C28H12F2I2N4S12 (P-1) | r2SCAN+rVV10 | calculated band gap with spin-orbit coupling: 0.00 eV